We ran BLYP on In6AgSb in P4/mmm, no. 123 and found that its D(E) averaged from about 0.2 eV below to about 0.2 eV above EF is 0.459 states/eV per atom.
When Fe6NO in R-3, no. 148 is calculated with DFT (r2SCAN), the ρ_calc is 6.938 g/cm³, the average nearest-neighbor distance is 1.961 Å, the lattice parameter along the a axis is 4.764 Å, the unit-cell edge length c is 13.34 Å and the mean distance between the iron site and the 2 closest atoms is 1.984 Å.
We ran SevenNet-0 (machine-learned potential) on NpP in P-6m2, no. 187 and found that its V/N is 22.5 A^3/atom.
When moganite (SiO2) in C2/c, no. 15 is calculated with DFT (r2SCAN), the shortest Si–neighbor distance in the first coordination shell is 1.611 Å and the first-shell Si bond distance (max.) is 1.622 Å.
We ran DFT (r2SCAN) on AgLi5O4 in C2/m, no. 12 and found that its enthalpy of formation is -1.67 eV atom⁻¹.
We ran HSEsol on VCaSe3 in Pnma, no. 62 and found that its calculated Eg is 0.00 eV.
When Cu4NiU in F-43m, no. 216 is calculated with hybrid DFT (HSE06) (remark: doubtful), the CBM effective mass is 4.86 mₑ.
We ran MACE-MPA-0 (machine-learned potential) on Al2PdIr2MnTi2 in P-4m2, no. 115 (remark: without LO-TO splitting) and found that its highest optical phonon frequency at Γ is 306 cm⁻¹.
When La4AsPTe2 in Pmm2, no. 25 (ε_biax = -2% in the (001) plane) is calculated with r2SCAN+SOC, the D(E) averaged from about 0.2 eV below to about 0.2 eV above EF is 0.333 states/eV per atom.
We ran DFT (PBEsol) on Ca7Sb3O2 in I4/mmm, no. 139 and found that its V/N is 23.5 A^3/atom.
We ran DFT (PBEsol) on BiAg5O5 in C2/m, no. 12 (ε_biax = +1.6% in the (001) plane) and found that its D(E) averaged from about 0.4 eV below to about 0.4 eV above EF is 0.359 states/eV per atom, its strain-induced change in total energy is 2.144 meV/atom and its mean in-plane normal stress in the tension-positive convention is 1.585 GPa.
When CuAgW2Nb4 in R-3m, no. 166 is calculated with SevenNet-0 (machine-learned potential) (remark: without LO-TO splitting), the highest optical phonon frequency at Γ is 200 cm⁻¹.